Simulation summary

r2SCAN+rVV10 gives trigonal Ni<sub>2</sub>Sb<sub>2</sub>Te<sub>5</sub> (space group P3) a volume of 27 Å^3/atom.
r2SCAN+rVV10 gives rhombohedral VSb<sub>2</sub>Te<sub>4</sub> (space group R-3m) a volume of 30 Å^3/atom.
r2SCAN+rVV10 gives LaSb2 (space group C2/m) (no spin) a volume of 30 Å^3/atom.
r2SCAN+rVV10 predicts that Mg2Sc2Se5 (space group C2/m) has a volume of 23 Å^3/atom.
r2SCAN+U+rVV10 gives monoclinic TiSbCO<sub>5</sub> (space group C2/m) a volume of 14 Å^3/atom.
r2SCAN+rVV10 predicts that InGeTe3 (space group R-3) has a volume of 32 Å^3/atom.
DFT-r2SCAN predicts that rhombohedral Co<sub>6</sub>Ta<sub>6</sub>Si (space group R-3m) has a volume of 13 Å^3/atom.
DFT-r2SCAN gives Mg3O2 (space group P-3m1) a volume of 12 Å^3/atom.
DFT-r2SCAN predicts that triclinic CaSiAs<sub>2</sub>S<sub>6</sub> (space group P-1) has a volume of 26 Å^3/atom.
r2SCAN+rVV10 predicts that trigonal TaGa<sub>2</sub>Cu<sub>2</sub>Se<sub>5</sub> (space group P-3m1) has a volume of 21 Å^3/atom.
r2SCAN+rVV10 predicts that SiO (space group Pnma) has a volume of 16 Å^3/atom.
DFT-r2SCAN predicts that Zr3MnC (space group P4/nmm) has a volume of 18 Å^3/atom.